Simulation summary

CuPt-ordered InSb0.5As0.5 (R3m, No. 160) by r2SCAN+rVV10 => formation enthalpy -0.3 eV atom⁻¹